Simulation summary

Calculations on neutral Ru_Yb in Ru2YbP2 [I4/mmm] (simulation box of 25 atoms) with DFT-PBEsol (remark: doubtful: the average over energy may be far from the value at the Fermi level itself, and can even change the other way) yield a density of states within about 0.4 eV of the Fermi energy of 1.899 states/eV per atom. Calculations on neutral Zn_i in Al2Zn2MgBa [P-3m1] (simulation box of 24 atoms) with r2SCAN+D3(BJ)+SOC yield a density of states within about 0.4 eV of the Fermi energy of 0.412 states/eV per atom.